First-principles data

Formula  Symmetry  System  Functional  Remark  γ_surf [J/m²]
SnTi₂  Cmcm  (001) facet, slab thickness = 4.4 Å  DFT-HSE06  doubtful: it includes the strain energy of another functional's geometry  1.73
MoAs2  Cmc21  (110) surface, 9.3 Å film  DFT-HSE06  doubtful: it includes the strain energy of another functional's geometry  1.78
Al₃Cu₂Ag₃  P3m1  (11-20) facet, slab thickness = 7.1 Å  r2SCAN+D4  doubtful: it includes the strain energy of another functional's geometry  1.21
CuScY  I4mm  (110) facet, slab thickness = 7.0 Å  SOGGA  doubtful: it includes the strain energy of another functional's geometry  1.21
Cu₂LiKBr₄  I222  (001) facet, slab thickness = 12.5 Å  vdW-DF3-opt2  doubtful: it includes the strain energy of another functional's geometry  0.18
Hf2ZrN2  R3m  (11-20) surface, 8.0 Å film  vdW-DF-cx  doubtful: it includes the strain energy of another functional's geometry  2.74
HgCdTe₂  P3m1  (11-20) facet, slab thickness = 6.9 Å  HSE03  doubtful: it includes the strain energy of another functional's geometry  0.16
SrZnGa2  Cmcm  (001) surface, 13.4 Å film  DFT-r2SCAN  -  0.41
InFeZr₂  P4/mmm  (110) facet, slab thickness = 6.7 Å  PBEsol+SOC  -  1.56
Zn₃Pd₂Ti  P4mm  (110) facet, slab thickness = 4.5 Å  DFT-r2SCAN  -  1.23
Zn₅ZrMg₄  P4/mmm  (110) facet, slab thickness = 4.5 Å  WC  doubtful: it includes the strain energy of another functional's geometry  1.10
In₂Ag₂Au₃  C2/m  (100) facet, slab thickness = 11.8 Å  BEEF-vdW  doubtful: it includes the strain energy of another functional's geometry  0.53
Ir₈Mo  I4/mmm  (100) facet, slab thickness = 4.1 Å  DFT-PBEsol  -  3.33
NaSrAs  F-43m  (110) surface, 15.1 Å film  DFT-r2SCAN  -  0.58
AuMg₂Ba  Cmcm  (001) facet, slab thickness = 4.2 Å  BEEF-vdW  doubtful: it includes the strain energy of another functional's geometry  0.64
Sn₂Sc₆N  Fm-3m  (111) facet, slab thickness = 20.5 Å  DFT (LDA)  doubtful: it includes the strain energy of another functional's geometry  1.35
Al₃PdSr  I4mm  (100) facet, slab thickness = 6.5 Å  MACE-MPA-0 (machine-learned potential)  -  0.95
CuBaSi  P-6m2  (11-20) facet, slab thickness = 12.3 Å  PET-OMAD-S (machine-learned potential)  -  0.76
MgCa₄  P-42₁c  (110) facet, slab thickness = 14.9 Å  MEAM (force field)  -  0.37
OsBaF₆  R-3  (11-20) facet, slab thickness = 3.7 Å  DFT-r2SCAN  -  0.28
Sn₃Au₃In  R-3  (10-11) facet, slab thickness = 13.1 Å  DFT (LDA)  doubtful: it includes the strain energy of another functional's geometry  0.61
Sr2NbN3  C2/c  (001) surface, 12.5 Å film  DFT-r2SCAN  -  0.96
AlTa₂C  R3m  (11-20) facet, slab thickness = 6.1 Å  SevenNet-l3i5 (machine-learned potential)  -  2.23
CoTi₄  I4/m  (100) facet, slab thickness = 3.5 Å  BEEF-vdW  doubtful: it includes the strain energy of another functional's geometry  2.11
SnAu₂Sr₃  P4/mmm  (101) facet, slab thickness = 3.6 Å  DFT-HSE06  doubtful: it includes the strain energy of another functional's geometry  0.71
IrRhCo2  I-4m2  (100) surface, 3.6 Å film  HSEsol  doubtful: it includes the strain energy of another functional's geometry  2.23
RuNiBaGe₂  I-4m2  (100) facet, slab thickness = 8.1 Å  SevenNet-l3i5 (machine-learned potential)  -  0.72
Ga₃ZnY  I4mm  (100) facet, slab thickness = 8.3 Å  DFT-r2SCAN  -  0.84
W₃VCN₃  P3m1  (11-20) facet, slab thickness = 7.1 Å  DFT-HSE06  doubtful: it includes the strain energy of another functional's geometry  2.73
AlIn₄P₄Sb  Cm  (11-20) facet, slab thickness = 8.4 Å  MACE-MPA-0 (machine-learned potential)  -  0.44
AlGa₅Co₆  Cmmm  (010) facet, slab thickness = 6.0 Å  DFT-HSE06  doubtful: it includes the strain energy of another functional's geometry  1.84
CuIn3  P21/m  (010) surface, 15.8 Å film  r2SCAN+SOC  doubtful: it includes the strain energy of another functional's geometry  0.63